First-principles data

* CO2 (P6222): DFT (PBEsol) mean electron mass 1.18 electron masses
* CLiNi3 (Pm-3m): r²SCAN+rVV10 (remark: doubtful: it includes the strain energy of another functional's geometry) energy of formation -0.04 eV per atom
* C5Si4W (R3m): GFN1-xTB (tight binding) volume 11.8 Å³ per atom
* ordered Ge0.5Si0.5C (P-3m1): rev-vdW-DF2 volume 12.8 Å³ per atom
* AgS2Sb (R-3), at the lattice parameters of AgAsS2: DFT (PBEsol) mean distance to the nearest neighbour 2.489 Å, mean distance from the Sb site to its 3 nearest neighbours 2.504 Å
* rock salt LuTe (Fm-3m): PBE+D3(BJ) density of states within about 0.2 eV of the Fermi level 0.538 states/eV per atom, mean Fermi velocity 8.323 10⁵ m/s
* PdPt3Sn4Ti4 (P-43m): hybrid DFT (HSE06) calculated smallest direct gap 1.090 eV
* HgPbSSe (P3m1): DFT (PBEsol) volume 31.7 Å³ per atom
* LaY3O6 (Cm): HSE06@PBE calculated smallest direct gap 6.046 eV
* AlInO3 (Cm), -2.25% axial strain along [001] at fixed cross-section: DFT (PBE) (remark: doubtful) hole mass (harmonic mean over directions) 3.520 m_e
* rock-salt CaO (Fm-3m), +3% biaxial strain in the (001) plane, other dimensions held: r²SCAN+D3(BJ)-ATM calculated band gap 4.10 eV [experiment: unstrained CaO (Fm-3m): band gap 6.9 eV (direct, from optical data)]
* Pb2GeS3 (P-3m1), +2.4% biaxial strain in the (0001) plane: DFT (PBEsol) strain normal to the (0001) plane -2.367 %
* Ge2In3 (R-3m): rVV10 volume 25.2 Å³ per atom
* Cd2AuAg (Fm-3m), on the lattice of Mg2AuAg: PET-OMAD-S (machine-learned potential) (remark: without LO-TO splitting) top optical phonon 149 cm⁻¹
* CSi3 (P3m1): PET-OMat-S (machine-learned potential) volume 14.8 Å³ per atom
* RbAu3Se2 (P-3m1), +3.6% biaxial strain in the (0001) plane: GLLB-SC mean electron mass 0.36 electron masses